When SiSn (P3m1, no. 156) is calculated with r2SCAN, the shear modulus (Hill average) is 41.74 GPa, the Young's modulus (Hill average) is 102.7 GPa, the elastic constant C11 is 124.8 GPa, the elastic constant C12 is 38.64 GPa and the elastic constant C13 is 26.35 GPa.

When Ta6W5Nb (Immm, no. 71) (-1% biaxial strain in the (001) plane) is calculated with HISS, the calculated band gap is 0.00 eV.

When C3Te8 (P-1, no. 2) (at 1 GPa) is calculated with rVV10 (remark: doubtful: the gap is so narrow that the bands may be crossed or inverted), the calculated band gap is 0.12 eV.

When Sr3MnFeO7 (Cmcm, no. 63) is calculated with PBEsol+DMFT (remark: not the ground state), the largest lasting moment of a d shell in the paramagnet is 3.681 μB and the largest instantaneous moment of a d shell is 3.835 μB.

When AgGaSe2 (Ibam) is calculated with r2SCAN, the hole mass (harmonic mean over directions) is 0.901 m_e.

When Co7Pd (P-6m2) is calculated with BEEF-vdW, the net magnetic moment is 1.48 μB per atom.

When CuHg2AlTe4 (Pmn21) (-1% uniaxial strain along [100]) is calculated with HSE06, the onset of strong absorption (10 per μm) is 2.264 eV, the reflectance at 589 nm is 31.55 %, the refractive index at 589 nm is 3.532, the extinction coefficient at 589 nm is 0.318, the refractive index at 193 nm is 1.826 and the extinction coefficient at 193 nm is 2.288.

We ran r2SCAN on Pb4SnSe2Te3 (Imm2, no. 44) (remark: doubtful) and found that its hole mass (harmonic mean over directions) is 0.110 m_e.

We ran HSE12 on CCl3F3Si (C2/m, no. 12) (at 1.5 GPa) and found that its calculated band gap is 8.27 eV.

We ran MACE-MPA-0 (machine-learned potential) on Ba2UCrO6 (Fm-3m) and found that its bulk modulus is 137 GPa.

When CrCo8 (I4/mmm, no. 139) is calculated with PBEsol+DMFT, the calculated band gap is 0.00 eV.

We ran PET-OMat-S+D3(BJ) (machine-learned potential) on C50H60N4S2 (P-1, no. 2) (at 2 GPa) (remark: without LO-TO splitting) and found that its highest zone-center phonon frequency is 3163 cm⁻¹.

When CsIF (I4/mmm, no. 139) is calculated with HSE06, the calculated band gap is 3.05 eV.

When TaNb2MoW12 (Fmmm) (at 16 GPa) is calculated with HSE06, the volume is 15.3 Å³ per atom.

When lithium hexahydridoplatinate(IV) (Fm-3m, no. 225) is calculated with LDA, the calculated band gap is 2.36 eV.

When CoPtPdCu (P4mm) (spins parallel) is calculated with r2SCAN, the net magnetic moment is 0.65 μB per atom.

We ran r2SCAN on LaYScGaC (Pmmm, no. 47) (+1.6% biaxial strain in the (001) plane) and found that its lattice constant a is 4.609 Å, its lattice constant b is 5.083 Å, its lattice constant c is 15.00 Å, its density is 5.025 g/cm³, its mean distance to the nearest neighbour is 2.600 Å and its shortest distance from Sc to its first shell of neighbours is 2.304 Å.

We ran HSE06+D3(BJ) on W3VSe8 (P-6m2, no. 187) (+1.6% biaxial strain in the (10-10) plane, other dimensions held) and found that its net magnetic moment is 0.08 μB per atom.

We ran PBEsol on YHfNO2 (I2_12_12_1, no. 24) (at 20 GPa) and found that its hole mass (harmonic mean over directions) is 0.997 m_e.

We ran SCAN on W2RuCo3 (R-3m, no. 166) (remark: doubtful: it includes the strain energy of another functional's geometry) and found that its formation energy is 0.14 eV per atom.

We ran MACE-MPA-0 (machine-learned potential) on Ba2ScBiO6 (Fm-3m) and found that its bulk modulus is 116 GPa.

When Ba2PtHgN (P4/mmm, no. 123) is calculated with MACE-MPA-0 (machine-learned potential), the formation energy is -0.48 eV per atom.

When Ca2PtPdPb4 (Amm2, no. 38) is calculated with r2SCAN, the density of states within about 0.2 eV of the Fermi level is 0.373 states/eV per atom.

When Ba2UMnS6 (Fm-3m) (+0.5% uniaxial strain along [110]) is calculated with LDA+U, the net magnetic moment is 0.50 μB per atom.

We ran N12 on Zr3NbAl2C2 (P3m1, no. 156) (on the lattice of Zr3NbIn2C2) and found that its density of states within about 0.2 eV of the Fermi level is 0.379 states/eV per atom.

We ran r2SCAN on W2Co3PtNi2 (Pmm2, no. 25) (on the lattice of Fe2Co3PtNi2) and found that its elastic Debye temperature is 432.7 K.

We ran PET-OMAD-S (machine-learned potential) on La4Sn3 (R-3, no. 148) (remark: doubtful: it relaxed to a cell whose proportions differ from the given one's by over 8%) and found that its elastic constant C44 is 19.42 GPa, its Poisson's ratio (Hill average) is 0.350, its longitudinal speed of sound in a polycrystal is 3.030 km/s, its transverse speed of sound in a polycrystal is 1.455 km/s and its elastic Debye temperature is 155.3 K.

When Rb2TiBrCl5 (I4mm, no. 107) (+2.25% uniaxial strain along [110]) is calculated with PBEsol, the calculated band gap is 1.71 eV.

We ran PBEsol on Sc4RhAu2Ga (R-3m, no. 166) and found that its formation energy is -0.81 eV per atom.

We ran MACE-MPA-0 (machine-learned potential) on Cu3AgO4 (P2, no. 3) and found that its volume is 12.0 Å³ per atom.

We ran HSE06 on Cd2Zn3Te2O3 (P1, no. 1) and found that its calculated band gap is 0.86 eV.

We ran HSE06 on SrBiO3 (P21/c) (+3% biaxial strain in the (010) plane, other dimensions held) and found that its onset of strong absorption (10 per μm) is 1.960 eV, its reflectance at 589 nm is 42.28 %, its refractive index at 589 nm is 3.867, its extinction coefficient at 589 nm is 1.764, its refractive index at 193 nm is 2.269 and its extinction coefficient at 193 nm is 1.199.